First-principles data

We ran PET-OMAD-S (machine-learned potential) on GaPd2CaGe in P4/nmm and found that its shear modulus (Hill average) is 17.65 GPa, its Young's modulus (Hill average) is 49.74 GPa, its elastic constant C11 is 113.6 GPa, its elastic constant C12 is 63.53 GPa, its elastic constant C13 is 96.83 GPa and its elastic constant C33 is 125.9 GPa.

We ran GGA-PBEsol on AlGaMgSe2Te2 in P1 and found that its shear modulus (Hill average) is 16.64 GPa, its Young's modulus (Hill average) is 42.41 GPa and its Poisson's ratio (Hill average) is 0.275.

We ran MACE-MPA-0 (machine-learned potential) on MnNb2Si2 in P4/mbm (remark: not the ground state) and found that its shear modulus (Hill average) is 86.95 GPa, its Young's modulus (Hill average) is 215.7 GPa, its elastic constant C11 is 179.9 GPa, its elastic constant C12 is 74.34 GPa, its elastic constant C13 is 136.5 GPa and its elastic constant C33 is 298.1 GPa.

We ran GGA-PBEsol on AuBa2O2Br in R-3m and found that its shear modulus (Hill average) is 13.93 GPa, its Young's modulus (Hill average) is 37.91 GPa, its elastic constant C11 is 70.50 GPa, its elastic constant C12 is 40.72 GPa and its elastic constant C13 is 30.71 GPa.